Calculated properties

Formula, System, Functional, "Distance from the Cl atom to its nearest neighbour, Cd (charge -1) [Å]"
wurtzite cadmium(II) selenide, Cl_i defect, r²SCAN+rVV10, 2.67